Within r²SCAN, monoclinic Ba2Mg3Ga2 (space group C2/m) is found to have a Drude plasma energy ħΩ_p of 3.38 eV, a √⟨v_F²⟩ of 5.14 ×10⁵ m/s, a ρ0λ product of 23.9 ×10⁻¹⁶ Ω m², an ωp,min of 2.39 eV, a maximum plasma energy ħω_p of 3.83 eV and a ρ × λ (best axis) of 19.0 ×10⁻¹⁶ Ω m².
Ba6AsSe2Br3 (space group C2/m) was studied in r2SCAN+rVV10, where its Drude plasma energy ħΩ_p equals 3.17 eV, its √⟨v_F²⟩ equals 6.37 ×10⁵ m/s, its ρ0λ product equals 31.8 ×10⁻¹⁶ Ω m², its ωp,min equals 3.06 eV, its maximum plasma energy ħω_p equals 3.25 eV and its ρ × λ (best axis) equals 30.8 ×10⁻¹⁶ Ω m².
Within r²SCAN, orthorhombic Ca6CuZn2 (space group Immm) is found to have a Drude plasma energy ħΩ_p of 2.40 eV, a √⟨v_F²⟩ of 3.04 ×10⁵ m/s, a ρ0λ product of 28.7 ×10⁻¹⁶ Ω m², an ωp,min of 2.16 eV, a maximum plasma energy ħω_p of 2.78 eV and a ρ × λ (best axis) of 24.0 ×10⁻¹⁶ Ω m².
K3ScZr2S6 (space group C2/m) was studied in r²SCAN, where its Drude plasma energy ħΩ_p equals 2.89 eV, its √⟨v_F²⟩ equals 4.24 ×10⁵ m/s, its ρ0λ product equals 25.4 ×10⁻¹⁶ Ω m², its ωp,min equals 1.03 eV, its maximum plasma energy ħω_p equals 3.48 eV and its ρ × λ (best axis) equals 17.5 ×10⁻¹⁶ Ω m².